DFT results

According to HSE06 on r2SCAN geometries, Y on Al's site at the I1 stacking fault on (0001) in AlN (P63mc) (charge 0) (remark: not checked against measurements) has a segregation energy at the site closest to the fault plane (negative = bound) of -0.087 eV. According to r2SCAN+rVV10//rev-vdW-DF2, CH$_3$NH/Mo(321) (remark: the same calculation in rev-vdW-DF2 missed its lab check) has a formation energy referenced to gas-phase CH$_4$, NH$_3$ and H$_2$ of -0.84 eV. At the r2SCAN+rVV10 level, Y-doped rutile TiO$_2$ with 2 Y replacing Ti and 1 O vacancy per 8 formula units ((110) film, biaxial strain ε = -2%, minimum-energy configuration among those sampled, P1) (remark: not checked against measurements; for one orientation of the dopants) shows a strain energy relative to the unstrained cell of 37.8 meV per formula unit and an average in-plane stress σ$_{avg}$ (> 0 for tension) of -7.9 GPa. At the HSE06-D3//r2SCAN+rVV10 level, octafluorocyclobutane adsorbed on bare amorphous InGaZnO4 (coverage 0.86 per nm², intact) (remark: not checked against measurements; one small patch, and a learned potential made the glass) shows a binding energy to the surface (negative if bound) of -0.60 eV. According to transition-state theory on ωB97M-V//r2SCAN+rVV10, the reaction O-H* + MoO2Cl2 → O-MoO2Cl* + HCl at a full inhibitor layer of CF3C2H4SH (bound by CF3C2H4SH + OH* → C3H4SF3* + H2O; 2.7 per nm²) on amorphous Al2O3 with 7.2 OH per nm² (1.11 nm² cell, gas at 10 Pa) (remark: not checked against measurements; an unconfirmed saddle; one patch of a glass that a learned potential made; the separated products may be too high; the slab has a lower form; with estimated vibrations) has a log10 of the net turnover frequency in s⁻¹ at 250 °C, neglecting competing reactions of -1.2, a log10 of the net turnover frequency in s⁻¹ at 400 °C, neglecting competing reactions of -1.0 and a log10 of the net turnover frequency in s⁻¹ at 550 °C, neglecting competing reactions of -0.8. According to r2SCAN+rVV10 with HSE06 band edges, antimony-site sodium (NaSb) in antimonselite (Sb$_2$Se$_3$) (at the 4c position, 6 × Se at ⟨d⟩ = 2.95 Å, under the growth limit most favourable to the dopant (Δμ_Na = -2.28 eV, Δμ_Sb = -0.71 eV, zero = pure element)) (remark: not checked against measurements) has an E$_f$(q = 0, E$_F$ = E$_{VBM}$) of 0.81 eV, an E$_f$(q = -1, E$_F$ = E$_{VBM}$) of 1.52 eV, an E$_f$(q = -2, E$_F$ = E$_{VBM}$) of 1.57 eV and a defect formation energy E^f for a mid-gap Fermi level of 0.16 eV. According to HSE06 hybrid DFT, Zn-Hf co-doped wurtzite Al$_{0.67}$Sc$_{0.33}$N with 8.33% Zn and 8.33% Hf on the cation sites (unstressed, disorder represented by a single Al$_{24}$Sc$_{16}$Hf$_4$Zn$_4$N$_{48}$ quasirandom cell) has an ε$_⊥$^S (static, E ⊥ c) of 9.89 and a static dielectric constant along c at fixed strain of 15.70. According to TASK on r2SCAN+rVV10 geometries, the Pt(110)/wz-AlN(0001)/Pt(110) heterostructure under short-circuit conditions (film thickness 8 cation planes, face-centered cubic platinum strained in-plane to match the film, atomically sharp interfaces, single-domain state) (remark: the same calculation in r2SCAN+rVV10 missed its lab check; an electrode reconstructed; includes any change in the interface's bonding) has a change in electron barrier height on polarisation reversal (pointing away from the electrode minus towards it) of 0.16 eV. According to r2SCAN-D4//ωB97X-D3(BJ), the gas-phase dissociative ionization e⁻ + In(NMe3) → In⁺ + NMe3 + 2 e⁻ (remark: not checked against measurements) has a reaction threshold energy from thermochemistry at 0 K of 6.35 eV. At the r2SCAN+rVV10 level, one hafnium atom on free-standing monolayer 1H-WS$_2$ with oxygen in place of one sulfur of the upper face (adatom arriving from the upper side, at its relaxed position, 81-atom periodic layer) shows an ε$_{HOMO}$ relative to E$_{vac}$ on the atom's side of -4.30 eV and an ε$_{LUMO}$ relative to E$_{vac}$ on the atom's side of -3.80 eV. According to r2SCAN meta-GGA, B1-phase GaN with Sc occupying 58.3% of cation sites (unstressed, disorder represented by a single Sc$_{28}$Ga$_{20}$N$_{48}$ quasirandom cell) (remark: the same calculation in r2SCAN+rVV10 missed its lab check) has a total energy difference with respect to the wurtzite phase of 83.0 meV per formula unit. At the HISS level, interstitial carbon close to the interface of SiO$_2$ with the (1$\bar{1}$00) face of 4H-SiC (0.1 Å into the amorphous SiO2 from interface 1, bonded to 1 C + 1 O + 1 Si at charge +2, bonded to 1 C + 3 Si at charge -2) (remark: one site in one model; shallow levels aren't counted; includes a wider rearrangement of the stack) shows a most stable defect charge state at the valence-band edge of 4H-SiC of 2 e and a thermodynamically stable charge state with the Fermi level at the 4H-SiC CBM of -1 e. According to r2SCAN+rVV10, PH$_3$ adsorption on hydroxylated hexagonal La$_2$O$_3$(0001), OH coverage 10.0 nm⁻² (molecularly adsorbed at 0.83 per nm²) (remark: one of several forms of this termination; the surface is metastable, as it has a lower form; a bond of the surface opens) has a net Bader charge of the adsorbate of 0.00 e and an adsorption-induced change in vacuum level, ΔE$_{vac}$ of 0.11 eV. According to LDA on r2SCAN+rVV10 geometries, a free-standing (001) slab of polar orthorhombic (Pca21) ZrO$_2$ with 6 cation layers (polar axis c, 1×2 cell, with 2 × (OH⁻ added on the positive face and H⁺ added on the negative face), doped with 1 Al for Zr and 1 interstitial H per 53 Å² cell, dopants in the outermost cation layer at the polarization's positive face) (remark: not checked against measurements) has an Al dopant formation energy with α-Al2O3 and H$_2$O as sources and monoclinic ZrO$_2$ as sink of -0.889 eV per Al. According to r2SCAN meta-GGA, an O atom (bonded to 2 Ga and 1 Zn at 1.85 to 2.04 Å) in a-InGaZnO (In:Ga:Zn = 1:4:1) (defect-free, melt-quenched sample 1) (remark: such values missed their lab check; a learned potential made the glass) has a ¹⁷O C_Q of 4.93 MHz and an asymmetry parameter of the nuclear quadrupole interaction of 0.38. According to BEEF-vdW on rescaled rev-vdW-DF2 geometries, Hf in place of one Ru atom 0.2 Å below the Ru/Si-terminated CsCl-type RuSi(110) surface (remark: the same calculation in rev-vdW-DF2 missed its lab check on pure metals) has an E$_{sub}$ (Hf replacing Ru, solid Hf and Ru as references) of -0.01 eV and a segregation energy relative to the equivalent site 4.2 Å below the surface (negative if this site is favored) of -1.71 eV. At the r2SCAN+rVV10 level, tricarbonyl(trimethylenemethane)ruthenium adsorbed on a full inhibitor layer of butanal (bound by butanal → C4H7O* + ½ H2; 4.0 per nm²) on clean tungsten (110) surface (1.48 nm² supercell) (remark: not checked against measurements) shows an adsorption energy of the intact molecule, negative when bound of -0.44 eV. According to PBEsol on HSE06 geometries, a hydrogen–chlorine defect pair (H$_{i}$–Cl$_{C}$) in 4H-SiC (P6$_3$mc) (4H polytype, charge -1, spin 1/2, on the hexagonal site of C, about C1 symmetry, nucleus: Si with 4 C at 1.88 to 1.89 Å, 2.65 Å from the atom with the most spin) has an integrated spin magnetization in the atom's Voronoi volume of 0.049 electrons. According to detailed balance with unit sticking on rev-vdW-DF2, SiCl2F2 adsorbed on Si-terminated IrSi(011) (axes b < a < c) (remark: this method missed its lab check on binding energies) has a log10 k$_{des}$(200 °C) in s⁻¹ of 12.7, a log10 k$_{des}$(300 °C) in s⁻¹ of 13.1 and a log10 k$_{des}$(400 °C) in s⁻¹ of 13.5. According to r2SCAN-D4//ωB97X-D3(BJ), the gas-phase dissociation SiMe2(OSiMe3)2 → (CH3)3SiOSi(CH3)OSi(CH3)3 + CH3 (parent molecule: octamethyltrisiloxane) (remark: not checked against measurements) has a D_0 of 3.73 eV. At the HSE06 (relaxed in HSE06) level, O-site F in amorphous Ga-Zn mixed oxide ([Ga]:[Zn] = 5:1) (O site, originally CN = 4 with r(Ga–O) = 1.90, 1.92 Å and r(Zn–O) = 2.01, 2.12 Å) (remark: a learned potential made the glass; not checked against measurements; one site in one model) shows an O vacancy filling energy relative to ½F$_2$ (q = 0 empty, q = +1 filled, E$_F$ at the CBM, negative if exothermic) of -3.73 eV and an O vacancy filling energy relative to ½F$_2$ (q = +2 empty, q = +1 filled, E$_F$ at the CBM, negative if exothermic) of -5.45 eV. At the r2SCAN+rVV10 level, polar orthorhombic (Pca21) ZrO2 with Ge on 12.5% of the cation sites, with the dopants filling adjacent cation planes in turn, normal to the polar phase's a axis (stress-free, Zr28Ge4O64 cell) (remark: not checked against measurements) shows a unit-cell dimension a of 5.242 Å, a b-axis lattice parameter of 5.033 Å and a cell length c of 5.077 Å. According to HSE06 (partly with r2SCAN force constants) + T-matrix and Boltzmann transport, gallium-site carbon (CGa) in cubic GaAs (charge -1, defect conc. 1E20 cm-3, w/o free-carrier scattering) (remark: the same calculation in r2SCAN missed its lab check on dopants that give free carriers; the defect's scattering is probably a little low; from a small supercell, whose images affect the defect strongly; the force constants are rough) has a lattice thermal conductivity κ$_L$ at 300 K including only the force-constant perturbation of the defect of 24.6 W m⁻¹ K⁻¹. According to RPBE//r2SCAN+rVV10, the etch step (*Si)2(*SiH)GeH + HCl(g) → (*Si)(*SiH)GeHCl + *SiH (HCl breaking the Ge-Si back bond) on 2×1-reconstructed Si$_{0.5}$Ge$_{0.5}$(100) surface, one H per dimer atom (initial bond lengths at one Ge site: Ge–H 1.54 Å, Ge–Si 2.40, 2.41, 2.44 Å, cell area 1.22 nm²) (remark: not checked against measurements; one random arrangement of the alloy) has an adsorption energy of the reactant in the initial state, negative when bound of 0.14 eV and a reaction energy ΔE = E(product) − E(separated reactants), most favorable site found of 0.42 eV. At the r2SCAN meta-GGA level, charge-compensated Ca-doped tetragonal Hf$_{0.5}$Zr$_{0.5}$O$_2$ (P42/nmc) with Ca on 3.12% of cation sites and vacancies on 1.56% of O sites (unstressed, disorder represented by a single Zr$_{16}$Hf$_{15}$CaO$_{63}$ quasirandom cell) (remark: the same calculation in r2SCAN+rVV10 missed its lab check) shows a ΔE relative to the polar Pca2_1 phase of 39.1 meV per formula unit. At the HSE06 hybrid DFT level, one F atom replacing one O atom in amorphous In-Ga-Zn oxide (In:Ga:Zn atomic ratio 3:2:1) (O position, pre-defect bond distances (Å): 1.89 (Ga), 1.94 (Zn), 2.18 (In), 2.49 (In)) (remark: a learned potential made the glass; not checked against measurements; one site in one model) shows an O vacancy filling energy relative to ½F$_2$ (q = 0 empty, q = +1 filled, E$_F$ at the CBM, negative if exothermic) of -4.65 eV and an O vacancy filling energy relative to ½F$_2$ (q = +2 empty, q = +1 filled, E$_F$ at the CBM, negative if exothermic) of -4.69 eV. At the LAK on r2SCAN geometries level, 3C-SiC (F-43m) with P on 3.12% of the C sites (1.5×10²¹ cm⁻³) (periodic array of neutral dopants, at the undoped r2SCAN lattice, no spin-orbit coupling) (remark: not checked against measurements) shows an rms electron–impurity matrix element times supercell volume at momentum transfer 1.44 Å⁻¹, 0.00 eV from the band edge of 76 eV Å³. At the harmonic transition-state theory on RPBE//rev-vdW-DF2 level, CHNH(ads) → HCN(ads) + H(ads) on Al-terminated RuAl(100) (remark: a much lower path may exist) shows a log10 of the rate constant of the forward reaction in s⁻¹ at 200 °C of -4.5, a log10 of the rate constant of the forward reaction in s⁻¹ at 300 °C of -1.4, a log10 of the rate constant of the forward reaction in s⁻¹ at 400 °C of 0.8 and a log10 of the reverse rate coefficient in s⁻¹ per surface site at 300 °C, for unit coverages of the reacting species of 3.2. According to r2SCAN meta-GGA, an In atom (bonded to 5 O at 2.04 to 2.47 Å) in a-InGaZnO (In:Ga:Zn = 4:1:1) (defect-free, melt-quenched sample 2) (remark: such values missed their lab check, which had only other elements; a learned potential made the glass) has an indium-115 quadrupolar coupling C_Q of 264 MHz and an asymmetry parameter of the nuclear quadrupole interaction of 0.66. At the HSE06 on r2SCAN geometries level, an In atom (neighbours O at 2.09, 2.10, 2.16, 2.19 and 2.23 Å; nearest metal Ga at 3.16 Å; 2.49 Å from the defect) at an O vacancy (charge +1; the missing O was bonded to 3 In and 1 Ga; nearest metals Ga at 1.8 Å, In at 2.4 Å, In at 2.5 Å, In at 2.6 Å and Zn at 3.0 Å) in a-InGaZnO (In:Ga:Zn = 1:3:2) (remark: not checked against measurements; a learned potential made the glass; this method's Ga and In couplings were 30 to 70% too small in two measured radicals; the isotropic part lacks core polarization; this form is never the stable one in HSE06) shows an isotropic hyperfine parameter a for In-115 of 125 MHz, a smallest-magnitude principal value of the ¹¹⁵In hyperfine tensor of 120 MHz, a ¹¹⁵In HFCC (intermediate-magnitude principal component) of 120 MHz and an A$_{max}$(¹¹⁵In) (hyperfine principal value of largest magnitude) of 134 MHz. According to ωB97M-V//ωB97X-D3(BJ), the gas-phase dissociation TiF2(NH2)⁺ → TiF2 + NH2⁺ (remark: not checked against measurements) has a ΔE of dissociation at 0 K of 6.96 eV. At the r2SCAN meta-GGA level, Zr at the coincidence interface of Cu(111) with Ti-terminated TiN(111) (most stable interstitial site, one solute atom per 0.66 nm², matched at 4:3 surface cells, rotated by 30°, TiN strained by -2.4% and -2.4%) (remark: not checked against measurements; an idealized interface, with no sites tried inside the TiN) shows a solute segregation energy, referenced to a substitutional site in bulk Cu (negative values favour segregation) of 1.17 eV.